Simulation summary

Formula	Space group	Functional	Result
La4GaTe2Se	P2/m	r²SCAN+rVV10	bare intraband plasma frequency ħω_p 2.83 eV; minimum unscreened ħω_p over polarizations 2.66 eV; lowest plasmon energy 10.95 eV; solar absorptance at zero transmittance 61 %; fraction of daylight transmitted by a 10-nm-thick film 55 %; width of the photon-energy range with hyperbolic dispersion 0.00 eV
V2NiAu	P4/mmm	r2SCAN meta-GGA	bare intraband plasma frequency ħω_p 3.67 eV; minimum unscreened ħω_p over polarizations 3.48 eV; lowest plasmon energy 12.78 eV; solar absorptance at zero transmittance 39 %; fraction of daylight transmitted by a 10-nm-thick film 16 %; width of the photon-energy range with hyperbolic dispersion 0.00 eV
ScTiNi4Ga2	P-6m2	r2SCAN meta-GGA	bare intraband plasma frequency ħω_p 4.10 eV; minimum unscreened ħω_p over polarizations 2.87 eV; lowest plasmon energy 14.54 eV; solar absorptance at zero transmittance 43 %; fraction of daylight transmitted by a 10-nm-thick film 22 %; width of the photon-energy range with hyperbolic dispersion 0.00 eV
BaZnBi3	Pmn2_1	r²SCAN+rVV10	bare intraband plasma frequency ħω_p 3.41 eV; minimum unscreened ħω_p over polarizations 2.78 eV; lowest plasmon energy 10.76 eV; plasmonic FOM (−Re ε/Im ε) at 633 nm 0.16; solar absorptance at zero transmittance 42 %; fraction of daylight transmitted by a 10-nm-thick film 28 %